Compound	Symmetry	Case	Method	Remark	Result
Co3Ga2Al2	R-3m, no. 166	(0001) facet, 12.8 Å film	BEEF-vdW	-	N(E) within ~0.2 eV of EF 0.727 states/eV per atom
SrIrZn2	R-3m	(11-20) surface, 10.7 Å film	DFT-HSE06	-	computed band gap Eg 0.0 eV
ordered Hf0.5Zr0.5IrSb	P-42m, no. 111	-	DFT-r2SCAN	-	θD^el 292.5 K
Sr2RuPt3Ge4	P-4m2, no. 115	neutral Pt interstitial, 30-atom cell, from the pure elements	rev-vdW-DF2	doubtful: it includes the strain energy of another functional's geometry	ΔEf 2.2 eV